| Formula | Symmetry | System | Method | Remark | max. stable charge state q [e] | Minimum stable charge q$_{min}$ [e] |
|---|---|---|---|---|---|---|
| diamond cubic Si | - | substitutional Gd | DD-RSH-CAM | this method missed its lab check | 1 | -1 |
| triclinic ordered Hf$_{0.5}$Zr$_{0.5}$O$_2$ | P$\bar{1}$ | Zr-site Ti, ordered alloy | r2SCAN with HSE06 band edges | a further charge may be stable; this method missed its lab check | 0.00 | -2 |